{"formula": "C5H4Cl2Cu3N3", "sg": "P21/m", "xc": "r2SCAN+rVV10 shifted to the HSE06 gap", "n(589 nm) nearly ⊥ bc": 1.85, "index of refraction for b-polarized light (589 nm)": 2.22, "n (λ = 589 nm, E at 6° to c)": 2.37}
{"formula": "cubic TiRhZnIn", "sg": "F-43m", "xc": "DFT-r2SCAN", "CIELAB lightness L*": 75, "CIELAB red-green coordinate a*": 5, "CIELAB yellow-blue coordinate b*": 3, "CIELAB chroma C*": 6}
{"formula": "triclinic MoNi4Pd2", "sg": "P1", "xc": "DFT-r2SCAN", "volume [Å³/atom]": 12.4}
{"formula": "hexagonal Rh2SbTe", "sg": "P-6m2", "xc": "DFT-r2SCAN", "CIELAB lightness L*": 77, "CIELAB red-green coordinate a*": 1, "CIELAB yellow-blue coordinate b*": 9, "CIELAB chroma C*": 9}
{"formula": "rhombohedral HfTi2C", "sg": "R-3m", "xc": "DFT-r2SCAN", "E_f [eV/atom]": -0.49}
{"formula": "cubic La3Ni6Ga2", "sg": "Im-3m", "xc": "DFT-r2SCAN", "mean Bader charge on lanthanum atoms [e]": 1.11, "mean Bader charge on nickel atoms [e]": -0.44, "mean Bader charge on gallium atoms [e]": -0.31}
{"formula": "tetragonal Ba3NiO5", "sg": "I4/mcm", "xc": "r2SCAN+U", "mean Ba Bader volume [Å^3]": 22.9, "mean Ni Bader volume [Å^3]": 9.2, "mean O Bader volume [Å^3]": 15.0}
{"formula": "monoclinic LiAlF4", "sg": "P21/c", "xc": "DFT-r2SCAN", "per-atom electron population of the occupied Al(3p) states": 0.5, "Al 3p-band center vs. VBM (occupied states) [eV]": -3.75, "per-atom electron population of the occupied F(2p) states": 5.7, "F 2p-band center vs. VBM (occupied states) [eV]": -2.08}
{"formula": "SrWO4", "sg": "Cmc21", "xc": "DFT-r2SCAN", "mean Bader charge on strontium atoms [e]": 1.68, "mean Bader charge on tungsten atoms [e]": 3.14, "mean Bader charge on oxygen atoms [e]": -1.20}
{"formula": "monoclinic C17H16O2", "sg": "P21", "xc": "DFT-HSE06", "computed energy gap [eV]": 3.92}
{"formula": "tetragonal Sr2Ag4Zn3In", "sg": "P-4m2", "xc": "DFT-r2SCAN", "volume-normalised absorption cross-section of a small spherical particle in water over 400–700 nm [μm²/μm³]": 25, "volume-normalised absorption cross-section of a small spherical particle in water over 700–1350 nm [μm²/μm³]": 2.9}
{"formula": "monoclinic MgCu3Zn9", "sg": "C2/m", "xc": "DFT-r2SCAN", "R at λ = 450 nm [%]": 73, "R at λ = 550 nm [%]": 77, "R at λ = 633 nm [%]": 79, "R at λ = 650 nm [%]": 79}